First-principles data

1. Bi3Sb3Se2STe6, 2D sheet: DFT-LDA (remark: doubtful) E_vac − E_VBM 5.2 eV
2. rutile TiO2 (P42/mnm, no. 136): HSE06 hybrid DFT calculated band gap 3.4 eV [measured: band gap 3.0 eV (rutile, bulk)]
3. TiS2 (I-42d, no. 122), (110)-oriented surface, 5.7-Å-thick slab: DFT (PBEsol) mean NN distance 2.273 Å, film thickness (nucleus to nucleus) 3.181 Å, minimum distance between any two atoms 2.269 Å
4. Al6As2PSb3 (Cm, no. 8): DFT (PBE) (remark: doubtful: it includes the strain energy of another functional's geometry) formation energy -0.3 eV per atom
5. Nb6CN2 (P-3m1, no. 164), neutral nitrogen vacancy, vs. pure elements, 36 atoms/cell: DFT (PBEsol) E_f 3.7 eV
6. Mo2WTaSe8 (P-6m2, no. 187), neutral molybdenum vacancy, vs. pure elements, 36 atoms/cell: PBE+D3(BJ) E_f 5.5 eV
7. AlIn2Sc3N6 (P3m1, no. 156), neutral indium vacancy (site 2 of 2), 36-atom host supercell: HSE06 hybrid DFT (remark: doubtful) calculated largest Eg near the Fermi energy 0.885 eV
8. SiGeN2O (P21), F substituting for O, 25% F: DFT (PBE) calculated largest Eg near the Fermi energy 1.600 eV, calculated HOMO-LUMO gap 0.532 eV
9. CoRu3Mo3 (R3m, no. 160): PET-OMat-S (machine-learned potential) G_Hill 92.05 GPa, Hill-averaged Young's modulus 245.5 GPa, elastic modulus C11 391.2 GPa, elastic modulus C12 202.0 GPa, elastic modulus C13 151.6 GPa, elastic modulus C33 423.6 GPa
10. GeSi3 (P-4m2, no. 115), phosphorus-on-germanium substitution, sublattice concentration 1/8: MACE-MPA-0 (machine-learned potential) substitution energy -0.1 eV
11. Ru4LaCe (F-43m, no. 216), yttrium-on-cerium substitution, sublattice concentration 1/4: DFT (PBE) D(E) averaged from about 0.4 eV below to about 0.4 eV above EF 1.679 states/eV per atom
12. InBiSe2Te (R3m, no. 160), 2D sheet, 1 monolayer: HSE06@PBE calculated band gap 1.4 eV
13. pyrite-type AuSb2: SCAN D(E) averaged from about 0.4 eV below to about 0.4 eV above EF 0.422 states/eV per atom
14. TaNb2N3 (P-6m2), Ru substituting for Nb, 1 in 8: RPBE D(E) averaged from about 0.4 eV below to about 0.4 eV above EF 0.202 states/eV per atom
15. Al3FeCo (Cm): DFT (PBE) D(E) averaged from about 0.4 eV below to about 0.4 eV above EF 0.553 states/eV per atom, spin polarisation near the Fermi level -40.57 %, highest spin magnetic moment among all atomic sites 1.454 Bohr magnetons
16. SnMg4SiO8 (F-43m, no. 216), aluminum-on-magnesium substitution, sublattice concentration 1/8: rSCAN (remark: doubtful: it includes the strain energy of another functional's geometry) substitution energy 1.4 eV